DFT results

r2SCAN+rVV10 predicts that Br1 I1 O1 Ta1 [C2/m, #12] has a net magnetic moment μ of 0.00 μB per atom. r2SCAN+rVV10 gives O3 Sn1 Sr1 [R-3, #148] a net magnetic moment μ of 0.00 μB per atom. DFT-r2SCAN predicts that K2NaAlF6 [Fm-3m] has a net magnetic moment μ of 0.00 μB per atom. r2SCAN+rVV10 predicts that Ba2 Bi3 Li1 [I4mm, #107] has a net magnetic moment μ of 0.00 μB per atom. r2SCAN+rVV10 predicts that RaSCl6 [R-3m] has a net magnetic moment μ of 0.00 μB per atom. DFT-r2SCAN predicts that Cr2 O6 U1 [P-31m, #162] has a net magnetic moment μ of 0.00 μB per atom. DFT-r2SCAN gives ordered Ta0.5Nb0.5B2 [Pmmm, #47] a net magnetic moment μ of 0.00 μB per atom. DFT-r2SCAN gives Os3 Re1 Y2 [P63/mmc, #194] a net magnetic moment μ of 0.00 μB per atom. DFT-r2SCAN gives ThRu [Cmcm] a net magnetic moment μ of 0.00 μB per atom. DFT-r2SCAN predicts that Ba1 Ni1 O5 Tb2 [Immm, #71] (remark: 4f moments left out) has a net magnetic moment μ of 0.00 μB per atom. r2SCAN+rVV10 gives GeSbAsSe4 [R3m] a net magnetic moment μ of 0.00 μB per atom. DFT-r2SCAN predicts that Rb1 S2 Sb1 [P-1, #2] has a net magnetic moment μ of 0.00 μB per atom.